compound	case	method	remark	result
W_5 on clean rutile TiO₂(110)	most stable cluster geometry obtained, surface reaction not included	r2SCAN+rVV10	this method missed its lab check; the program warned about an electronic state; depends on the slab's thickness	energy per atom relative to the bulk metal 2.52 eV; binding energy per atom relative to free atoms (positive = bound) 5.83 eV
3-atom Pd cluster on the bare InP(110) surface	most stable structure found, including reactions with the surface	r2SCAN+rVV10	this method missed its lab check; it reacts with the surface, and a lower structure may well be missing; this method wrongly makes the bulk metal magnetic	energy per atom relative to the bulk metal 0.31 eV
a 2-atom Al cluster on β-Si3N4(10-10) with 4.5 NH2 and 4.5 NH per nm²	lowest form found, unreacted with the surface	DFT (PBEsol)	the same calculation in r2SCAN+rVV10 missed its lab check	energy per atom relative to the bulk metal 2.01 eV; binding energy per atom relative to free atoms (positive = bound) 1.80 eV
Al_5/F-TiN(111) (full F layer on the next N sites)	most stable cluster geometry obtained, surface reaction not included	r2SCAN+rVV10	this method missed its lab check; a larger cell may hold a lower, longer shape; rests on an intact structure that is metastable against reacting with the surface; an idealized termination	energy per atom relative to the bulk metal 1.76 eV; binding energy per atom relative to free atoms (positive = bound) 1.98 eV; binding energy relative to separate adsorbed clusters of 3 and 2 atoms (positive if bound) 2.87 eV